## monoclinic HfO2 (P21/c), Te on O's site, on the O site with 4 Hf neighbours at a mean 2.20 Å, net spin 1 μB at charge +5 and 0 μB at charge +4, in a metastable form at charge +5
HISS + one-dimensional multiphonon theory with HSE06 coupling results
remark: it has rearranged away from the named sites; one charge is never the lowest (negative U); an unsure charge correction; the host also self-traps holes; the repulsion is overstated; such values missed their lab check badly, and real capture can be far faster
direct MPE hole capture cross section at room temperature (initial charge +4): 3.2e-24 cm²